Calculated properties

Crystal, Symmetry, System, Method, Result
F₆PtSr, "Fm3̄m, no. 225", (001) in-plane biaxial strain of +3%, HSE06, "computed direct band gap 4.788 eV; strain energy per atom 12.15 meV per atom; average in-plane normal stress (+ tensile, − compressive) 3.197 GPa"
Ga₄ScTa₂, "I4/mmm, no. 139", -, PBEsol, second-order elastic constant C33 268.3 GPa; second-order elastic constant C44 74.11 GPa; Poisson's ratio (Voigt–Reuss–Hill average) 0.258; polycrystalline longitudinal sound velocity 5.037 km/s; polycrystalline shear wave velocity 2.879 km/s; elastic-constant Debye temperature TD 371.5 K
C₆N₄, "P4̄3m, no. 215", -, rVV10, K0 316 GPa
Ge₂Mg₂STe₃, "P4/mmm, no. 123", -, HSE06, computed direct band gap 0.238 eV